DFT results

Task: estimate the r2SCAN-D4/SMD//B3LYP-D4 result for the oxidation of the germanium model compound Ge(OH)F$_{2}$–GeH$_{3}$ at its Ge–Ge bond with AcOOH in water (3 further explicit waters, etchant at 1 mol/L, multistep oxidation) (remark: this method missed its lab check; B3LYP-D4 and ωB97M-V disagree, so the saddle may be misplaced; ωB97M-V's barriers for Ge and SiGe are far above those from measured etch rates).
Answer: maximum Gibbs energy rise from the reactants or any minimum to a later transition state at 25 °C 55.2 kJ/mol and log10 k (Eyring, per bond, k in s⁻¹, 25 °C, 1 M etchant) 3.1

Task: estimate the LC-ωPBE-D3(BJ)/SMD//B3LYP-D4 result for Ge–Si bond cleavage in GeH$_{3}$-SiH$_{3}$ (a cluster model of SiGe) by aqueous F⁻ in the presence of NH$_{4}$⁺ (3 further explicit waters, etchant at 1 mol/L, its parts already together, direct path with no adduct) (remark: this method missed its lab check; rough, as its top isn't a saddle; ωB97M-V's barriers for Ge and SiGe are far above those from measured etch rates).
Answer: maximum Gibbs energy rise from the reactants or any minimum to a later transition state at 25 °C 181.0 kJ/mol and log10 of the per-bond transition state theory rate in s⁻¹ at 25 °C with 1 M preformed etchant complex -18.9